First-principles data

Within MACE-MPA-0 (machine-learned potential), InScO3 (No. 167) (remark: without LO-TO splitting) is found to have a highest zone-center phonon of 605 cm-1. Within DFT (r2SCAN), a 2D form of ordered W0.5Mo0.5Se2 (+1% equibiaxial in-plane strain) is found to have an electron affinity of 4.04 eV. ordered Cd0.5Zn0.5Se (No. 164) was studied in DFT (LDA), where its hole mass (harmonic mean over directions) equals 0.749 m_e. In3GaN3Sb (Pmm2) was studied in PBE+D3(BJ) (remark: doubtful: it includes the strain energy of another functional's geometry), where its formation energy equals 0.10 eV/atom. Within PET-OMat-S (machine-learned potential), HfZr2N3 (No. 164) (uniaxially strained by +1% along [11-20], zero transverse strain) is found to have an energy relative to the unstrained cell of 1.660 meV/atom and a uniaxial stress, positive in tension of 4.342 GPa. Within DFT-PBEsol, Hg2P3Cl (No. 15) ([100] axis strained uniaxially by -0.8%) is found to have an energy relative to the unstrained cell of 0.192 meV/atom and a uniaxial stress, positive in tension of -0.362 GPa. ordered ZrS1.5Se0.5 (No. 156) was studied in r2SCAN+rVV10, where its elastic constant C13 equals 8.71 GPa, its elastic constant C33 equals 36.76 GPa, its elastic constant C44 equals 10.12 GPa and its Poisson's ratio (Hill average) equals 0.222. Ge2SbGaTe5 (No. 156) (-0.75% isotropic strain within the (0001) plane) was studied in revPBE, where its density of states within about 0.2 eV of the Fermi level equals 0.299 states/eV per atom. Within revPBE, cubic antiperovskite Ni3ZnN (remark: doubtful: it includes the strain energy of another functional's geometry) is found to have a formation energy of -0.19 eV/atom. W2TeO9 (No. 123) (+2% isotropic strain within the (001) plane) was studied in LAK, where its volume equals 14.2 Å³/atom. Within RPBE, Ba2CuWO6 (No. 139) (remark: doubtful: it includes the strain energy of another functional's geometry) is found to have a formation energy of -2.23 eV/atom. Within DFT-PBEsol, Ge2COS (No. 9) (+0.75% isotropic strain within the (001) plane) is found to have a hole mass (harmonic mean over directions) of 1.605 m_e. Within DFT (LDA), As2Sb2S3Te3 (Cm) (remark: doubtful: the gap is so narrow that the bands may be inverted) is found to have an electron effective mass of 0.14 m_e. Within DFT-PBEsol, LiAgFeTe2 (No. 12) (1.5 GPa) (remark: not the ground state) is found to have a magnetic moment of 0.62 μB/atom. Within PBE+D3, LiSbS2 (No. 166) is found to have a formation energy of -0.75 eV/atom. Within MS2, TaNbN2 (P-6m2) (at 12 GPa) is found to have a mean Fermi velocity of 4.822 10⁵ m/s.